Task: estimate the PBEsol result for LaLuV2O8 (I-4m2).
Answer: optical birefringence (extraordinary minus ordinary) 0.210

Task: estimate the PBEsol result for Cd3PbF8 (Pm-3m).
Answer: optical birefringence (extraordinary minus ordinary) 0.000

Task: estimate the PBEsol result for ordered Rb0.75K0.25I (Pm-3m).
Answer: optical birefringence (extraordinary minus ordinary) 0.000

Q: What does PBEsol give for germanium dioxide (I4_1/amd)?
A: The optical birefringence (extraordinary minus ordinary) is 0.014.
In experiments on GeO2 (hexagonal, P3121), the size of the birefringence is 0.04.

Task: estimate the LDA result for rock-salt barium sulfide (P = 0.5 GPa).
Answer: optical birefringence (extraordinary minus ordinary) 0.000

Task: estimate the PBEsol result for rock-salt magnesium selenide.
Answer: optical birefringence (extraordinary minus ordinary) 0.000

Q: What does PBEsol give for ordered Ba0.5Sr0.5MoO4 (I-4)?
A: The optical birefringence (extraordinary minus ordinary) is 0.001.

Task: estimate the PBEsol result for ordered In0.5Ga0.5BN2 (I-4).
Answer: optical birefringence (extraordinary minus ordinary) -0.083

Task: estimate the PBEsol result for Sr4H4BrCl3 (I4mm).
Answer: optical birefringence (extraordinary minus ordinary) 0.003

Task: estimate the PBEsol result for rock-salt lead telluride.
Answer: optical birefringence (extraordinary minus ordinary) 0.000

Q: What does PBEsol give for Cs2RbI3 (P-3m1)?
A: The optical birefringence (extraordinary minus ordinary) is 0.001.

Task: estimate the PBEsol result for ordered Rb0.75K0.25Cl (Pm-3m).
Answer: optical birefringence (extraordinary minus ordinary) 0.000

Task: estimate the PBEsol result for ordered CaTe0.25S0.75 (Pm-3m).
Answer: optical birefringence (extraordinary minus ordinary) 0.000

Q: What does PBEsol give for Li8Se3S (Pm-3m)?
A: The optical birefringence (extraordinary minus ordinary) is 0.000.

Task: estimate the PBEsol result for beryllium telluride (F-43m) ((001) biaxial strain, ε = +0.75%).
Answer: optical birefringence (extraordinary minus ordinary) -0.017